Calculated properties

- low-density amorphous InGaZnO4 (5.24 g/cm³), Zn atom (bonded to 3 O; to 4 O without the defect; 2.53 Å from the defect) at an O vacancy holding one H (charge -1; as H on metal; the missing O was bonded to 1 In and 2 Zn; nearest metals In at 1.7 Å, Zn at 1.8 Å, Zn at 1.9 Å, Zn at 2.5 Å and Zn at 3.2 Å): HSE06 on r2SCAN geometries (remark: such values missed their lab check; a learned potential made the glass; metals trap two of the electrons, and in HSE06 such forms are almost never as stable as charge +1) zinc-67 quadrupolar coupling C_Q 51.0 MHz